First-principles data

TlMo<sub>3</sub>Te<sub>3</sub> (P6<sub>3</sub>/m), -1% (10-10) biaxial strain
functional: SevenNet-l3i5 (machine-learned potential)
energy relative to the unstrained cell: 1.440 meV/atom
mean in-plane stress, positive in tension: -0.864 GPa